First-principles data

crystal	space group	theory	plasma frequency ωp [eV]	Fermi-surface rms average of vF [×10⁵ m/s]	ρ0 × λ [×10⁻¹⁶ Ω m²]	lowest plasma frequency ωp [eV]	plasma frequency along the direction where it is highest [eV]	product of resistivity and electron mean free path along the most favourable axis [×10⁻¹⁶ Ω m²]
NdGa6	P4/nbm	r²SCAN	4.08	10.1	32.3	2.79	4.59	26.9
monoclinic hafnium zinc germanide Hf2ZnGe	P21/m	r²SCAN	4.12	4.94	14.8	2.63	5.67	7.61